Calculated properties

3C-SiC (F-43m), Co on Si's site, neutral, 1 unpaired electron
functional: PBEsol (partly with r2SCAN force constants) + T-matrix and Boltzmann transport
remark: the same calculation in r2SCAN missed its lab check; leaves out scattering by the defect's spin or reorientation; rough, as it's largely extrapolated to long waves; rough, as its spin state depends on the k-points; rough, as an atom is too loosely held to be harmonic
lattice thermal conductivity (LTC) with 1 × 10^21 defects/cm^3 at T = 300 K: 16.1 W/mK